Computed values

DD-PBE0 on HSE06 geometries predicts that an Au–Al defect pair (Au_Si–Al_Si) in Si (charge -1, spin 1/2, about Cs symmetry, nucleus: Si with 3 Si at 2.32 to 2.37 Å and 1 Au at 2.40 Å, with the most spin, mean of 2 alike) has a Voronoi spin population of the atom of 0.166 electrons.